{"compound": "interstitial Cl in amorphous In-Zn oxide (In:Zn = 1:1)", "system": "at a site where it rests at charge -1 as a chloride ion, with Cl bonded to Zn at 2.36 Å, Zn at 2.51 Å, Zn at 2.69 Å, Fermi level at the conduction band minimum, against ½Cl2", "method": "HSE06 (relaxed in HSE06)", "remark": "a learned potential made the glass; not checked against measurements; one site in one model", "formation energy (charge -1) [eV]": -0.61}
{"compound": "AlH2(N(CH3)3) adsorbed on Al-terminated Ni2Al3(10-11)", "method": "r2SCAN+rVV10//rev-vdW-DF2", "remark": "the same calculation in rev-vdW-DF2 missed its lab check", "formation energy (against Al(s), CH4(g), NH3(g) and H2(g)) [eV]": 1.17}
{"compound": "SiBrCl2 adsorbed on Si-terminated ZrSi2(021) (axes c < a < b)", "method": "r2SCAN+rVV10//rev-vdW-DF2", "remark": "the same calculation in rev-vdW-DF2 missed its lab check", "formation energy (against HCl(g), SiH4(g), HBr(g) and H2(g)) [eV]": -3.71}
{"compound": "atomic Si adsorbed on Ni-terminated δ-Ni2Si(100) (axes b < a < c) precovered with 15.3 Si per nm²", "system": "periodic surface cell of 1.05 square nanometres", "method": "optB88-vdW//rev-vdW-DF2", "remark": "the same calculation in rev-vdW-DF2 missed its lab check on clean surfaces", "formation energy (against SiH4(g) and H2(g)) [eV]": 0.25}
{"compound": "CHC(CF3)(O)O/Ir(100)", "method": "r2SCAN+rVV10//rev-vdW-DF2", "remark": "the same calculation in rev-vdW-DF2 missed its lab check", "formation energy (against CH4(g), H2O(g), HF(g) and H2(g)) [eV]": 5.13}
{"compound": "Ga-on-Hf substitutional defect near the amorphous HfO2/amorphous InGaZnO4 heterointerface", "system": "1.7 Å into the amorphous HfO2 from interface 2, at a site bonded to 6 O, Fermi level at the VBM of amorphous InGaZnO4, against α-Ga and hcp Hf", "method": "HISS", "remark": "one site in one model; a hybrid's energy for a metal is a doubtful reference; not checked against measurements", "formation energy (charge +1) [eV]": 4.71, "formation energy (charge 0) [eV]": 7.47, "formation energy (charge -1) [eV]": 9.44}
{"compound": "B interstitial near the SiO2/Si3N4 interface", "system": "1.1 Å into the amorphous Si3N4 from interface 2, bonded to 1 N + 2 O at charge +3, bonded to 1 N + 1 O + 1 Si at charge -1, Fermi level at the VBM of amorphous Si3N4, against α-rhombohedral B", "method": "HSE06 hybrid DFT", "remark": "one site in one model; includes a wider rearrangement of the stack; not checked against measurements", "formation energy (charge 0) [eV]": 3.09}
{"compound": "C2* on CsCl-structured RuSi(110), Ru/Si-terminated, precovered with 14.4 Si nm⁻²", "system": "periodic surface cell of 0.97 square nanometres", "method": "rev-vdW-DF2", "remark": "this method missed its lab check on clean surfaces", "formation energy (against CH4(g) and H2(g)) [eV]": 4.01, "change in adsorption energy from the clean surface (positive if weaker) [eV]": -0.31}
{"compound": "NiCl adsorbed on the (110) face of NiAl terminated by both aluminum and nickel and already bearing 22.4 nickel adatoms per square nanometer", "system": "periodic surface cell of 0.94 square nanometres", "method": "rev-vdW-DF2", "remark": "this method missed its lab check on clean surfaces; the surface itself rearranges; the layer rearranges into a higher form than its reference, and a lower one may exist; an adsorbed state may be short-lived", "formation energy (against Ni(s), HCl(g) and H2(g)) [eV]": -1.18, "change in adsorption energy from the clean surface (positive if weaker) [eV]": -0.70}
{"compound": "interstitial hydrogen near the interface of a HfO2/SiO2 stack on Si0.75Ge0.25(001) strained to the Si lattice", "system": "1.3 Å into the amorphous SiO2 from interface 1, the upper (001) face of Si0.75Ge0.25 against SiO2, bonded to 1 Si at charge +1, bonded to 1 Si at charge -1, Fermi level at the VBM of Si0.75Ge0.25, against H2 molecules", "method": "r2SCAN meta-GGA", "remark": "one site in one model; not checked against measurements", "formation energy (charge -1) [eV]": 0.77}
{"compound": "interstitial H near the a-HfO2/a-Al2O3 interface", "system": "1.1 Å deep in amorphous Al2O3 measured from interface 1, site bonded to 1 O for charge +1 and to 1 Al + 1 Hf for charge -1, Fermi level at the VBM of amorphous HfO2, H2 molecules as reservoir", "method": "HISS", "remark": "one site in one model; its depth differs with its charge; not checked against measurements", "formation energy (charge +1) [eV]": -3.84}
{"compound": "Al(CH3)2ClI adsorbed on Al-terminated D023-ZrAl3(110)", "method": "optB88-vdW//rev-vdW-DF2", "remark": "the same calculation in rev-vdW-DF2 missed its lab check", "formation energy (against Al(s), CH4(g), HCl(g), HI(g) and H2(g)) [eV]": -3.08}